Computed values

## Bi$_{4}$Ni$_{2}$O$_{9}$ [Pna2$_{1}$]
r2SCAN+U results
volume: 13.2 Å^3/atom

## RhPtAl$_{2}$ [Fm-3m], wavelength: 633, thickness: 10
DFT-PBEsol results
⟨σ$_{abs}$⟩/V over the 400–700 nm band for a small sphere in H₂O: 21.1 μm² per μm³
⟨σ$_{abs}$⟩/V over the 700–1350 nm band for a small sphere in H₂O: 8.3 μm² per μm³
mean imaginary relative permittivity ε″ due to interband transitions in the 800–2500 nm range: 12.1

## Ba$_{3}$La$_{4}$O$_{9}$ (10-17) surface [R3]
DFT-r2SCAN results
γ$_{surf}$: 0.75 J/m^2

## LiVO3 [Cc]
DFT-r2SCAN results
electronic dielectric constant: 2.83
lowest Γ-point optical vibrational wavenumber: 86 1/cm
max. Gamma-point phonon frequency (incl. LO/TO splitting): 1071 1/cm

## In$_{2}$Al$_{2}$Bi$_{3}$As [Cmm2]
DFT-r2SCAN results
ΔE$_{f}$: -0.12 eV per atom

## ZnHf4Se8 [F-43m]
r2SCAN+rVV10 results
ΔE$_{f}$: -1.40 eV per atom

## TlYTe$_{2}$ [R-3m]
DFT-HSE06 results
theoretical smallest direct band-gap energy E$_{g}$,dir: 1.91 eV

## BaGa$_{2}$Si$_{4}$ [Cmcm], no spin
DFT-r2SCAN results
density ρ: 4.30 g/cc
cohesive energy (E$_{coh}$): 4.04 eV per atom
total DOS at the Fermi energy: 0.035 per eV per atom

## Ti$_{3}$Nb$_{2}$C$_{3}$N$_{2}$ (01-12) surface [R3m]
DFT-r2SCAN results
γ$_{surf}$: 2.36 J/m^2

## RbInIBr [Pnma]
HSE06+D3 results
volume: 38.8 Å^3/atom

## LiHfPdIn [F-43m], temperature: 300
DFT-r2SCAN results
r2SCAN BTE lattice thermal conductivity along c at room temperature: 11.61 W/m-K

## Ge$_{2}$Te$_{3}$ [R-3m]
r2SCAN+rVV10 results
bulk elastic modulus: 34 GPa